DFT results

- Co3NiB4 (Cm): HSE06 (remark: doubtful: it includes the strain energy of another functional's geometry) mixing energy relative to CoB and NiB in the Cmcm structure 3.258 meV per atom